Relaxed structures from a DFT study of Ca on In's site in InAl3As4 (P-43m)

They can include metastable forms and reference structures, such as a clean host or a free molecule. Learned potentials proposed many of the starting structures, and made any amorphous part.

A periodic cell (Al18As24CaIn5, charge -1), relaxed in r2SCAN:
48
Lattice="-5.7807 -5.7807 5.7807 -5.7807 5.7807 5.7807 -5.7807 0 -11.5614" pbc="T T T"
As -10.065 -1.511 -7.275
As -7.268 1.482 -7.311
Ca -11.561 -5.756 -5.776
Al -8.652 -2.87 -5.752
In -5.761 0.002 -5.815
Al -8.66 2.866 -5.818
As -7.25 -1.471 -4.278
As -10.058 1.506 -4.282
As -9.96 -4.179 -4.181
As -13.137 4.178 -4.203
Al -11.535 -2.87 -2.881
Al -5.775 -2.879 -2.883
Al -14.442 -0.039 -2.891
Al -8.671 0.01 -2.899
Al -2.902 0.031 -2.913
Al -11.589 2.861 -2.875
As -7.267 -4.263 -1.476
As -10.058 -1.467 -1.484
As -4.253 -1.512 -1.514
As -13.074 1.48 -1.473
As -7.282 1.513 -1.515
As -10.046 4.263 -1.519
Al -8.669 -2.867 -0.001
In -11.571 0.001 0.03
In -5.765 0.002 -0.041
Al -8.671 2.892 -0.002
As -10.073 -4.262 1.473
As -13.085 -1.508 1.505
As -7.279 -1.463 1.475
As -10.059 1.513 1.51
As -4.265 1.482 1.47
As -7.293 4.266 1.51
Al -11.568 -2.879 2.876
Al -5.805 -2.871 2.873
Al -14.437 0.031 2.908
Al -8.669 0.009 2.892
Al -2.899 -0.04 2.885
Al -5.752 2.864 2.869
As -7.374 -4.184 4.177
As -4.209 4.183 4.2
As -10.085 -1.477 4.269
As -7.283 1.506 4.276
Al -8.684 -2.873 5.746
In -11.574 -0.001 5.804
In -5.779 -0.004 5.775
Al -8.682 2.864 5.811
As -7.273 -1.508 7.267
As -10.072 1.48 7.304

A periodic cell (Al18As24CaIn5, charge +1), relaxed in r2SCAN with forces of up to 0.15 eV/Å left:
48
Lattice="-5.7807 -5.7807 5.7807 -5.7807 5.7807 5.7807 -5.7807 0 -11.5614" pbc="T T T"
As -10.066 -1.561 -7.261
As -7.338 1.477 -7.288
Ca -11.559 -5.27 -5.765
Al -8.59 -2.891 -5.794
In -5.781 -0.002 -5.832
Al -8.737 2.9 -5.818
As -7.247 -1.492 -4.267
As -10.069 1.487 -4.292
As -13.008 4.318 -4.324
As -9.782 -4.1 -3.979
Al -2.951 -0.087 -2.985
Al -14.464 -0.092 -2.875
Al -8.683 -0.001 -2.924
Al -11.59 2.886 -2.937
Al -5.791 2.866 -2.912
Al -11.601 -2.877 -2.819
As -7.25 -4.267 -1.465
As -10.052 -1.478 -1.494
As -4.26 -1.538 -1.499
As -13.061 1.464 -1.533
As -7.287 1.482 -1.515
As -10.07 4.223 -1.493
Al -8.666 -2.88 -0.005
In -11.579 0.004 0.028
In -5.752 0.005 -0.039
Al -8.667 2.85 -0.004
As -10.088 -4.27 1.446
As -13.076 -1.538 1.487
As -7.281 -1.48 1.489
As -10.05 1.484 1.508
As -4.281 1.468 1.533
As -7.271 4.228 1.487
Al -5.74 -2.885 2.818
Al -2.883 -0.096 2.871
Al -8.656 -0.003 2.914
Al -11.544 2.872 2.896
Al -5.755 2.89 2.933
Al -14.385 -0.1 2.977
As -7.54 -4.113 3.994
As -10.092 -1.497 4.252
As -7.277 1.488 4.285
As -4.34 4.325 4.324
Al -8.748 -2.892 5.785
In -11.556 -0.011 5.815
In -5.782 -0.024 5.776
Al -8.608 2.899 5.811
As -7.278 -1.558 7.257
As -10.01 1.475 7.278

A periodic cell (Al18As24CaIn5, charge +1, atomic moments summing to 1.1 μB), relaxed in r2SCAN:
48
Lattice="-5.7807 -5.7807 5.7807 -5.7807 5.7807 5.7807 -5.7807 0 -11.5614" pbc="T T T"
As -7.312 1.466 -7.292
Al -8.608 -2.868 -5.823
In -5.778 -0.022 -5.82
Al -8.706 2.872 -5.808
As -7.265 -1.501 -4.274
As -10.071 1.485 -4.289
As -9.832 -4.09 -4.046
Al -2.954 -0.089 -2.959
Al -8.684 -0.007 -2.915
Al -11.591 2.865 -2.915
Al -5.804 2.862 -2.901
Al -11.615 -2.868 -2.836
As -7.277 -4.287 -1.496
As -10.054 -1.499 -1.498
As -4.283 -1.55 -1.502
As -13.072 1.459 -1.52
As -7.298 1.476 -1.514
As -10.072 4.226 -1.51
Al -8.68 -2.909 -0.011
In -11.58 -0.013 0.014
In -5.775 -0.012 -0.034
Al -8.681 2.852 -0.01
As -10.083 -4.286 1.476
As -13.075 -1.546 1.482
As -7.304 -1.499 1.478
As -10.062 1.478 1.498
As -4.291 1.461 1.507
As -7.29 4.228 1.488
Al -5.747 -2.871 2.818
Al -14.407 -0.089 2.94
Al -2.902 -0.059 2.878
Al -8.675 -0.008 2.894
Al -11.559 2.864 2.88
Al -5.777 2.871 2.9
As -7.531 -4.091 4.03
As -10.094 -1.504 4.25
As -4.301 -1.531 4.288
As -7.294 1.487 4.272
As -4.28 4.249 4.259
Ca -5.798 -5.506 5.782
Al -8.756 -2.866 5.804
In -11.58 -0.027 5.794
In -5.793 -0.004 5.771
Al -8.66 2.869 5.795
As -7.284 -1.529 7.258
As -10.055 1.462 7.273
As -7.308 4.243 7.292
Al -8.685 -0.055 8.669

A periodic cell (Al18As24CaIn5, charge +3), relaxed in r2SCAN:
48
Lattice="-5.7807 -5.7807 5.7807 -5.7807 5.7807 5.7807 -5.7807 0 -11.5614" pbc="T T T"
Al -8.644 -0.065 -8.696
As -10.061 -1.525 -7.269
As -7.291 1.445 -7.271
Al -8.616 -2.851 -5.786
In -5.753 -0.042 -5.773
Al -8.659 2.829 -5.736
As -10.096 1.501 -4.266
As -7.282 -1.48 -4.24
As -9.843 -4.087 -4.014
Al -2.937 -0.085 -2.933
Al -8.709 0.008 -2.9
Al -11.615 2.933 -2.932
Al -5.804 2.858 -2.878
Al -11.62 -2.873 -2.818
As -7.289 -4.26 -1.485
As -10.061 -1.48 -1.48
As -4.279 -1.538 -1.5
As -13.078 1.503 -1.515
As -7.314 1.485 -1.494
As -10.07 4.229 -1.494
Ca -17.093 0.238 -0.237
Al -8.687 -2.892 0.002
In -11.588 0.008 0.016
In -5.792 -0.027 -0.044
Al -8.688 2.854 0.009
As -1.422 -1.408 1.418
As -10.08 -4.264 1.497
As -13.071 -1.529 1.505
As -7.332 -1.484 1.514
As -4.286 1.431 1.51
As -10.073 1.495 1.512
As -7.29 4.25 1.49
Al -5.749 -2.844 2.843
Al -8.701 0.005 2.926
Al -5.842 2.82 2.86
Al -11.57 2.877 2.895
Al -14.424 -0.091 2.955
As -7.529 -4.08 4.046
As -4.083 4.054 4.065
As -10.113 -1.493 4.266
As -7.315 1.494 4.301
Al -8.764 -2.877 5.814
In -11.581 -0.01 5.8
In -5.776 0.016 5.761
Al -8.628 2.941 5.822
As -7.273 -1.544 7.251
As -10.06 1.511 7.27
Al -8.633 0.025 8.617

A periodic cell (Al18As24CaIn5, atomic moments summing to 0.5 μB), relaxed in r2SCAN:
48
Lattice="-5.7807 -5.7807 5.7807 -5.7807 5.7807 5.7807 -5.7807 0 -11.5614" pbc="T T T"
As -7.261 1.471 -7.315
Al -8.657 -2.858 -5.758
In -5.751 -0.006 -5.795
Al -8.614 2.822 -5.756
As -7.262 -1.47 -4.276
As -10.073 1.504 -4.27
As -9.972 -4.185 -4.189
Al -11.547 -2.87 -2.881
Al -5.784 -2.878 -2.887
Al -8.67 0.01 -2.891
Al -2.902 0.039 -2.898
Al -11.601 2.897 -2.889
As -7.272 -4.265 -1.483
As -10.057 -1.476 -1.491
As -4.256 -1.509 -1.52
As -13.068 1.503 -1.475
As -7.286 1.519 -1.513
As -10.051 4.269 -1.525
Ca -17.144 -0.072 -0.125
Al -8.67 -2.873 -0.002
In -11.556 0.006 0.015
In -5.783 -0.013 -0.046
Al -8.68 2.892 -0.008
As -10.066 -4.259 1.481
As -13.072 -1.494 1.505
As -7.291 -1.47 1.482
As -10.061 1.52 1.509
As -4.264 1.477 1.46
As -7.308 4.287 1.496
Al -5.834 2.822 2.815
Al -11.564 -2.886 2.88
Al -5.826 -2.871 2.883
Al -14.438 0.023 2.91
Al -8.683 0.007 2.883
Al -2.886 -0.037 2.866
As -4.038 4.019 4.015
As -7.327 -4.235 4.228
As -10.074 -1.489 4.266
As -4.278 -1.516 4.268
As -7.306 1.503 4.285
Al -8.676 -2.887 5.74
In -11.565 -0.006 5.785
In -5.762 0.007 5.752
Al -8.68 2.899 5.814
As -7.265 -1.512 7.25
As -10.089 1.507 7.29
As -7.3 4.248 7.293
Al -8.615 0.044 8.61

A periodic cell (Al18As24CaIn5, charge +2, atomic moments summing to 0.5 μB), relaxed in r2SCAN with forces of up to 0.13 eV/Å left:
48
Lattice="-5.7807 -5.7807 5.7807 -5.7807 5.7807 5.7807 -5.7807 0 -11.5614" pbc="T T T"
As -7.313 1.463 -7.287
Ca -11.314 -5.514 -5.876
Al -8.603 -2.833 -5.802
In -5.76 0 -5.793
Al -8.683 2.839 -5.748
As -7.263 -1.473 -4.256
As -10.092 1.488 -4.265
As -9.804 -4.038 -3.972
Al -2.949 -0.071 -2.941
Al -8.693 0.005 -2.899
Al -11.614 2.908 -2.93
Al -5.803 2.865 -2.89
Al -11.632 -2.844 -2.811
As -7.28 -4.266 -1.481
As -10.058 -1.478 -1.477
As -4.284 -1.538 -1.503
As -13.082 1.492 -1.511
As -7.306 1.493 -1.504
As -10.088 4.235 -1.499
Al -8.684 -2.891 0.007
In -11.587 0.014 0.019
In -5.791 -0.022 -0.039
Al -8.694 2.856 -0.003
As -10.076 -4.268 1.493
As -13.074 -1.525 1.496
As -7.31 -1.497 1.504
As -4.289 1.448 1.5
As -10.07 1.495 1.511
As -7.302 4.253 1.478
Al -5.755 -2.869 2.838
Al -5.845 2.82 2.848
Al -2.876 -0.065 2.854
Al -8.692 -0.006 2.902
Al -11.567 2.878 2.891
Al -14.413 -0.095 2.966
As -7.48 -4.14 4.087
As -4.158 4.098 4.108
As -10.087 -1.511 4.259
As -4.284 -1.527 4.28
As -7.311 1.478 4.283
Al -8.743 -2.884 5.805
In -11.569 -0.025 5.789
In -5.776 0.004 5.758
Al -8.635 2.915 5.794
As -7.228 4.332 7.208
As -7.281 -1.527 7.254
As -10.053 1.504 7.257
Al -8.653 0.007 8.625

A periodic cell (Al18As24CaIn5, atomic moments summing to 0.5 μB), relaxed in r2SCAN:
48
Lattice="-5.7807 -5.7807 5.7807 -5.7807 5.7807 5.7807 -5.7807 0 -11.5614" pbc="T T T"
As -10.081 -1.529 -7.259
As -7.27 1.494 -7.298
In -5.795 -0.032 -5.808
Al -8.679 2.886 -5.817
Al -8.684 -2.924 -5.749
As -10.064 -4.292 -4.276
As -7.279 -1.516 -4.282
As -10.048 1.48 -4.294
As -13.29 4.002 -4.028
Al -11.523 -2.904 -2.906
Al -14.468 -0.055 -2.87
Al -8.663 -0.012 -2.9
Al -2.913 -0.001 -2.947
Al -11.517 2.795 -2.821
As -7.29 -4.277 -1.514
As -10.053 -1.501 -1.51
As -4.261 -1.516 -1.525
As -13.083 1.448 -1.464
As -7.28 1.501 -1.527
As -10.042 4.265 -1.51
Al -8.674 -2.892 -0.021
In -11.559 -0.042 0.023
In -5.776 -0.004 -0.043
Al -8.664 2.873 -0.011
Ca -0.302 -0.075 0.054
As -10.083 -4.284 1.457
As -13.088 -1.524 1.504
As -7.283 -1.482 1.457
As -10.056 1.497 1.493
As -4.264 1.483 1.461
As -7.285 4.25 1.501
Al -5.778 -2.866 2.842
Al -11.565 -2.894 2.867
Al -14.463 0.019 2.869
Al -8.666 -0.003 2.871
Al -2.943 0.015 2.941
Al -11.559 2.875 2.879
Al -5.732 2.882 2.877
As -7.406 -4.147 4.118
As -10.08 -1.485 4.253
As -7.267 1.49 4.253
As -4.283 4.246 4.275
Al -8.72 2.804 5.746
Al -8.693 -2.858 5.751
In -11.602 -0.017 5.761
In -5.808 -0.013 5.796
As -7.291 -1.526 7.287
As -10.084 1.45 7.289

A periodic cell (Al36As48CaIn11, charge -1), relaxed in r2SCAN:
96
Lattice="5.7807 11.5614 5.7807 5.7807 5.7807 -11.5614 -5.7807 11.5614 -5.7807" pbc="T T T"
Ca 0.004 17.344 -17.337
As 1.503 15.835 -13.074
Al 2.886 14.45 -11.565
In -0.002 17.347 -11.576
Al 2.893 20.235 -11.557
As 4.279 10.043 -10.059
As 1.512 13.061 -10.055
As -1.499 15.834 -10.063
As 4.285 15.828 -10.064
As 1.51 18.843 -10.054
As 4.28 21.624 -10.058
Al 5.814 8.681 -8.656
Al 2.893 11.544 -8.675
Al -0.002 14.437 -8.674
Al 5.788 14.448 -8.665
Al 2.896 17.326 -8.678
Al 0 20.226 -8.671
Al 5.784 20.232 -8.676
Al 2.884 23.11 -8.662
Al 5.747 25.999 -8.658
As 4.266 7.287 -7.305
As 1.5 10.053 -7.28
As 7.283 10.081 -7.256
As -1.525 13.068 -7.295
As 4.267 13.064 -7.292
As 1.507 15.824 -7.296
As 7.293 15.832 -7.282
As 4.275 18.843 -7.3
As 1.498 21.609 -7.276
As 7.272 21.632 -7.292
As 4.258 24.613 -7.268
Al 2.888 8.655 -5.782
In -0.014 11.566 -5.784
In 5.764 11.566 -5.761
Al 2.89 14.445 -5.78
In 0.019 17.347 -5.798
In 5.794 17.347 -5.782
Al 2.904 20.227 -5.782
Al 8.664 20.236 -5.81
In 5.781 23.126 -5.789
Al 2.881 25.999 -5.769
Al 8.657 14.436 -5.744
Al -2.876 14.461 -5.747
As 1.506 7.28 -4.269
As 4.265 10.044 -4.275
As -1.512 10.055 -4.279
As 7.263 13.048 -4.256
As 1.507 13.062 -4.271
As 4.286 15.829 -4.284
As -1.476 15.862 -4.279
As 1.524 18.829 -4.298
As 7.308 18.84 -4.272
As 4.308 21.608 -4.296
As -4.188 13.157 -4.187
As 9.976 15.749 -4.197
Al 2.886 5.763 -2.888
Al -0.005 8.669 -2.895
Al 2.882 11.546 -2.885
Al -2.883 11.585 -2.883
Al 5.778 14.447 -2.876
Al 0.004 14.455 -2.888
Al -2.88 17.339 -2.88
Al 2.899 17.33 -2.896
Al 8.661 17.293 -2.878
Al 0.035 20.217 -2.904
Al 5.792 20.218 -2.899
Al 2.902 23.074 -2.901
As 1.583 21.532 -1.585
As 1.504 4.261 -1.502
As -1.513 7.284 -1.513
As 4.269 7.283 -1.514
As 1.498 10.046 -1.496
As -1.496 13.074 -1.495
As 4.261 13.062 -1.506
As 1.504 15.843 -1.502
As 7.265 15.827 -1.473
As 4.292 18.833 -1.522
As -1.51 18.866 -1.509
In -0.002 5.773 -0.003
Al 2.896 8.667 0.007
In 0 11.57 -0.001
In 5.779 11.566 0.011
Al 2.885 14.451 0.004
In 5.773 17.346 -0.001
In -0.001 17.362 -0.001
Al 2.902 20.219 -0.034
As 1.508 7.278 1.508
As 4.28 10.052 1.511
As 1.496 13.063 1.496
As 7.289 13.058 1.527
As 4.27 15.852 1.491
As 1.507 18.864 1.507
Al 2.887 11.581 2.887
Al 5.751 14.456 2.883
Al 2.88 17.338 2.881
As 4.193 13.148 4.192

A periodic cell (Al36As48CaIn11, atomic moments summing to 0.6 μB), relaxed in r2SCAN:
96
Lattice="5.7807 11.5614 5.7807 5.7807 5.7807 -11.5614 -5.7807 11.5614 -5.7807" pbc="T T T"
Al 2.899 17.369 -14.441
As 1.51 15.833 -13.078
As 4.266 24.629 -13.065
In 0.033 11.574 -11.587
Al 2.893 14.452 -11.568
In 0.007 17.345 -11.578
Al 2.898 20.229 -11.56
As 4.288 10.043 -10.064
As 1.522 13.062 -10.054
As -1.496 15.836 -10.067
As 4.291 15.827 -10.067
As 1.515 18.84 -10.058
As 4.285 21.62 -10.061
As 7.286 24.628 -10.05
Al 0.029 8.662 -8.684
Al 5.807 8.671 -8.668
Al 2.904 11.543 -8.679
Al -2.834 11.589 -8.727
Al 0.006 14.446 -8.683
Al 5.791 14.447 -8.669
Al 2.901 17.327 -8.685
Al 0.004 20.222 -8.682
Al 5.791 20.229 -8.681
Al 2.892 23.11 -8.673
Al 5.754 26.01 -8.663
As 4.276 7.286 -7.304
As 1.512 10.05 -7.285
As 7.288 10.063 -7.269
As -1.507 13.08 -7.282
As 4.275 13.062 -7.297
As 1.52 15.821 -7.3
As 7.301 15.831 -7.289
As 4.282 18.84 -7.304
As 1.503 21.608 -7.29
As 7.297 21.605 -7.293
As 4.269 24.609 -7.278
In 0.025 5.766 -5.779
Al -2.824 8.609 -5.759
Al 2.898 8.653 -5.786
In 0.005 11.561 -5.788
In 5.774 11.561 -5.776
Al 2.896 14.438 -5.784
In 0.007 17.333 -5.816
In 5.798 17.344 -5.79
Al 2.905 20.231 -5.801
Al 8.696 20.218 -5.805
Al 2.896 26.006 -5.782
Al 8.664 14.448 -5.748
Al -2.885 14.463 -5.741
As 1.514 7.28 -4.271
As 4.275 10.044 -4.283
As -1.496 10.061 -4.272
As 7.275 13.046 -4.269
As 1.513 13.06 -4.274
As 4.293 15.825 -4.293
As -1.473 15.856 -4.28
As 1.533 18.817 -4.316
As 7.311 18.839 -4.284
As 4.317 21.609 -4.309
As -4.21 13.126 -4.212
As 10.017 15.782 -4.236
Al -0.028 20.171 -2.954
Al 2.889 5.76 -2.89
Al 0.006 8.661 -2.89
Al 2.893 11.543 -2.893
Al 0.008 14.448 -2.892
Al 5.785 14.441 -2.889
Al -2.889 17.329 -2.889
Al 2.903 17.317 -2.901
Al 8.684 17.316 -2.897
As 1.738 21.376 -1.744
As 1.508 4.258 -1.504
As -1.508 7.283 -1.512
As 4.272 7.284 -1.521
As 1.505 10.048 -1.504
As -1.487 13.071 -1.496
As 4.269 13.061 -1.513
As 1.513 15.834 -1.507
As 7.29 15.822 -1.508
As 4.32 18.813 -1.532
Ca 0.164 22.992 -0.1
In 0.005 5.773 -0.006
Al 2.89 8.659 -0.004
In 0.01 11.565 -0.001
In 5.786 11.561 -0.007
Al 2.894 14.445 0.001
In 0.007 17.345 -0.008
As 1.511 7.277 1.505
As 4.272 10.059 1.493
As 1.509 13.06 1.499
As 7.281 13.073 1.505
As 4.281 15.842 1.488
Al 2.9 11.588 2.899
Al 5.748 14.45 2.897
Al 2.898 17.332 2.885
As 4.255 13.09 4.24

A periodic cell (Al18As24CaIn5, charge +1, net moment 2 μB), relaxed in HSE06:
48
Lattice="-5.7807 -5.7807 5.7807 -5.7807 5.7807 5.7807 -5.7807 0 -11.5614" pbc="T T T"
As -7.32 1.456 -7.289
Al -8.603 -2.87 -5.837
In -5.776 -0.024 -5.82
Al -8.71 2.876 -5.812
As -7.271 -1.506 -4.277
As -10.068 1.493 -4.287
As -9.824 -4.074 -4.035
Al -2.958 -0.094 -2.961
Al -8.687 -0.008 -2.916
Al -11.594 2.871 -2.921
Al -5.8 2.859 -2.9
Al -11.632 -2.869 -2.83
As -7.284 -4.287 -1.5
As -4.284 -1.555 -1.502
As -10.057 -1.506 -1.503
As -13.062 1.453 -1.525
As -7.302 1.478 -1.521
As -10.072 4.221 -1.512
Al -8.68 -2.909 -0.01
In -11.578 -0.018 0.018
In -5.778 -0.014 -0.038
Al -8.68 2.85 -0.008
As -10.079 -4.289 1.478
As -13.076 -1.554 1.486
As -7.301 -1.506 1.483
As -10.061 1.479 1.503
As -4.298 1.454 1.513
As -7.289 4.226 1.491
Al -5.731 -2.872 2.813
Al -14.405 -0.093 2.941
Al -2.899 -0.067 2.871
Al -8.673 -0.007 2.895
Al -11.563 2.861 2.879
Al -5.775 2.873 2.905
As -7.541 -4.075 4.018
As -10.089 -1.507 4.254
As -4.302 -1.525 4.291
As -7.297 1.493 4.272
As -4.291 4.26 4.268
Ca -5.794 -5.495 5.776
Al -8.761 -2.868 5.818
In -11.584 -0.025 5.794
In -5.792 0.004 5.772
Al -8.656 2.873 5.8
As -7.283 -1.525 7.255
As -10.047 1.453 7.272
As -7.293 4.258 7.276
Al -8.684 -0.062 8.676

A periodic cell (Al18As24CaIn5, net moment 1 μB), relaxed in HSE06 with forces of up to 0.11 eV/Å left:
48
Lattice="-5.7807 -5.7807 5.7807 -5.7807 5.7807 5.7807 -5.7807 0 -11.5614" pbc="T T T"
As -7.268 1.479 -7.328
In -5.752 0.002 -5.801
Al -8.665 -2.858 -5.747
Al -8.603 2.816 -5.74
As -7.257 -1.466 -4.281
As -10.08 1.511 -4.266
As -9.995 -4.207 -4.217
Al -11.532 -2.874 -2.887
Al -5.784 -2.874 -2.885
Al -8.67 0.011 -2.897
Al -2.902 0.045 -2.891
Al -11.61 2.899 -2.886
As -7.269 -4.262 -1.48
As -10.054 -1.474 -1.491
As -4.254 -1.507 -1.515
As -13.067 1.505 -1.461
As -7.292 1.522 -1.518
As -10.052 4.269 -1.53
Ca -17.145 -0.1 -0.143
Al -8.67 -2.873 0
In -11.554 0.002 0.022
In -5.781 -0.003 -0.045
Al -8.683 2.893 -0.008
As -10.065 -4.26 1.483
As -13.079 -1.487 1.52
As -7.285 -1.469 1.48
As -10.062 1.523 1.513
As -4.255 1.484 1.471
As -7.316 4.291 1.498
Al -5.849 2.817 2.809
Al -11.564 -2.886 2.88
Al -5.826 -2.871 2.887
Al -14.449 0.042 2.911
Al -8.679 0.007 2.881
Al -2.886 -0.048 2.866
As -4.009 3.992 3.987
As -7.314 -4.242 4.237
As -10.074 -1.487 4.264
As -4.282 -1.515 4.275
As -7.307 1.502 4.291
Al -8.674 -2.888 5.734
In -11.567 -0.006 5.785
In -5.765 0.002 5.759
Al -8.679 2.9 5.819
As -7.27 -1.521 7.258
As -10.093 1.507 7.289
As -7.292 4.253 7.284
Al -8.603 0.06 8.604

A periodic cell (Al18As24CaIn5, charge -1), relaxed in HSE06:
48
Lattice="-5.7807 -5.7807 5.7807 -5.7807 5.7807 5.7807 -5.7807 0 -11.5614" pbc="T T T"
As -10.07 -1.512 -7.269
As -7.268 1.478 -7.315
Ca -11.56 -5.757 -5.779
Al -8.653 -2.873 -5.751
In -5.757 0 -5.819
Al -8.66 2.865 -5.823
As -7.251 -1.47 -4.281
As -10.056 1.514 -4.279
As -9.97 -4.185 -4.19
As -13.132 4.186 -4.207
Al -11.535 -2.871 -2.882
Al -5.777 -2.877 -2.883
Al -14.44 -0.042 -2.892
Al -8.673 0.009 -2.9
Al -2.9 0.036 -2.91
Al -11.596 2.861 -2.875
As -7.268 -4.263 -1.477
As -10.062 -1.466 -1.482
As -4.245 -1.516 -1.516
As -13.075 1.475 -1.472
As -7.286 1.518 -1.522
As -10.042 4.259 -1.528
Al -8.669 -2.865 -0.002
In -11.571 0 0.039
In -5.765 0.002 -0.049
Al -8.67 2.893 -0.002
As -10.072 -4.263 1.472
As -13.093 -1.514 1.509
As -7.275 -1.463 1.474
As -10.055 1.517 1.516
As -4.263 1.476 1.467
As -7.296 4.261 1.52
Al -11.565 -2.877 2.876
Al -5.806 -2.872 2.874
Al -14.439 0.036 2.904
Al -8.666 0.009 2.892
Al -2.901 -0.043 2.887
Al -5.746 2.864 2.868
As -7.367 -4.188 4.185
As -4.212 4.189 4.203
As -10.086 -1.473 4.272
As -7.284 1.514 4.273
Al -8.684 -2.874 5.745
In -11.579 -0.002 5.808
In -5.779 0.002 5.776
Al -8.681 2.863 5.818
As -7.27 -1.51 7.263
As -10.074 1.476 7.308

A periodic cell (Al18As24CaIn5, net moment 1 μB), relaxed in HSE06:
48
Lattice="-5.7807 -5.7807 5.7807 -5.7807 5.7807 5.7807 -5.7807 0 -11.5614" pbc="T T T"
As -7.304 1.46 -7.308
Al -8.602 -2.817 -5.85
In -5.75 0.016 -5.813
Al -8.699 2.872 -5.837
Ca -11.399 -5.619 -5.618
As -7.257 -1.474 -4.28
As -10.076 1.507 -4.299
As -9.771 -3.982 -3.987
Al -8.685 0.022 -2.918
Al -2.885 0.012 -2.897
Al -11.613 2.869 -2.914
Al -5.79 2.881 -2.905
Al -11.643 -2.819 -2.834
As -7.266 -4.259 -1.487
As -10.055 -1.473 -1.497
As -4.265 -1.515 -1.52
As -13.08 1.46 -1.516
As -7.291 1.498 -1.52
As -10.076 4.24 -1.517
Al -8.678 -2.88 0.003
In -11.578 0.007 0.026
In -5.767 -0.001 -0.035
Al -8.67 2.879 -0.009
As -10.062 -4.275 1.487
As -13.081 -1.535 1.477
As -7.288 -1.476 1.47
As -10.056 1.5 1.499
As -4.275 1.491 1.474
As -7.302 4.263 1.497
Al -2.913 -0.053 2.85
Al -5.835 -2.9 2.867
Al -8.672 -0.004 2.888
Al -11.546 2.894 2.882
Al -5.778 2.871 2.87
Al -14.388 -0.063 2.953
As -7.318 -4.26 4.231
As -4.273 4.226 4.231
As -10.087 -1.493 4.255
As -4.314 -1.514 4.259
As -7.296 1.502 4.266
Al -8.692 -2.908 5.718
In -11.562 -0.02 5.8
In -5.794 0 5.763
Al -8.678 2.874 5.791
As -7.307 -1.51 7.238
As -10.077 1.493 7.291
As -7.323 4.225 7.294
Al -8.703 -0.051 8.655

A periodic cell (Al18As24CaIn5, charge +3), relaxed in HSE06:
48
Lattice="-5.7807 -5.7807 5.7807 -5.7807 5.7807 5.7807 -5.7807 0 -11.5614" pbc="T T T"
Al -8.643 -0.071 -8.697
As -10.071 -1.51 -7.256
As -7.297 1.44 -7.271
Ca -11.317 -5.541 -6.009
Al -8.613 -2.855 -5.805
In -5.753 -0.041 -5.768
Al -8.655 2.831 -5.732
As -10.098 1.507 -4.265
As -7.291 -1.491 -4.245
As -9.818 -4.057 -3.989
Al -2.942 -0.092 -2.932
Al -8.704 0.014 -2.908
Al -11.62 2.932 -2.935
Al -5.806 2.855 -2.872
Al -11.63 -2.868 -2.81
As -7.295 -4.251 -1.499
As -10.05 -1.483 -1.492
As -4.279 -1.546 -1.492
As -13.059 1.49 -1.509
As -7.315 1.48 -1.488
As -10.083 4.223 -1.492
Al -8.686 -2.892 0.002
In -11.582 -0.006 0.02
In -5.79 -0.033 -0.036
Al -8.69 2.854 0.008
As -1.419 -1.402 1.414
As -10.075 -4.257 1.505
As -13.07 -1.531 1.512
As -7.332 -1.5 1.527
As -4.282 1.431 1.52
As -10.074 1.493 1.507
As -7.293 4.249 1.488
Al -5.723 -2.847 2.839
Al -8.695 0.012 2.922
Al -5.846 2.821 2.859
Al -11.566 2.879 2.887
Al -14.428 -0.101 2.961
As -7.547 -4.05 4.018
As -4.07 4.048 4.052
As -10.102 -1.496 4.254
As -7.319 1.5 4.303
Al -8.772 -2.873 5.817
In -11.593 -0.02 5.784
In -5.785 0.027 5.771
Al -8.625 2.94 5.83
As -10.067 1.495 7.25
As -7.28 -1.544 7.255
Al -8.633 0.037 8.618

A periodic cell (Al18As24CaIn5, charge +2, net moment 1 μB), relaxed in HSE06:
48
Lattice="-5.7807 -5.7807 5.7807 -5.7807 5.7807 5.7807 -5.7807 0 -11.5614" pbc="T T T"
As -7.322 1.462 -7.293
Ca -11.313 -5.538 -5.914
Al -8.604 -2.835 -5.812
In -5.771 -0.007 -5.79
Al -8.663 2.822 -5.719
As -7.274 -1.485 -4.253
As -10.101 1.489 -4.256
As -9.823 -4.045 -3.996
Al -2.964 -0.069 -2.943
Al -8.691 0.008 -2.895
Al -11.615 2.916 -2.929
Al -5.805 2.865 -2.883
Al -11.633 -2.842 -2.803
As -7.281 -4.263 -1.487
As -10.053 -1.485 -1.481
As -4.282 -1.54 -1.495
As -13.066 1.491 -1.504
As -7.311 1.496 -1.499
As -10.092 4.239 -1.502
Al -8.683 -2.898 0.006
In -11.573 0.008 0.024
In -5.793 -0.021 -0.035
Al -8.697 2.864 -0.001
As -10.083 -4.267 1.492
As -13.071 -1.517 1.506
As -7.308 -1.504 1.506
As -10.062 1.495 1.517
As -4.284 1.451 1.511
As -7.306 4.261 1.484
Al -5.737 -2.862 2.836
Al -2.871 -0.074 2.849
Al -5.867 2.807 2.84
Al -8.688 -0.006 2.902
Al -11.563 2.877 2.89
Al -14.412 -0.082 2.972
As -7.493 -4.117 4.079
As -4.113 4.048 4.074
As -10.087 -1.508 4.26
As -4.285 -1.516 4.286
As -7.323 1.486 4.293
Al -8.754 -2.871 5.816
In -11.576 -0.019 5.784
In -5.782 0.008 5.761
Al -8.639 2.919 5.805
As -7.211 4.343 7.191
As -7.283 -1.525 7.262
As -10.059 1.494 7.256
Al -8.637 0.031 8.62
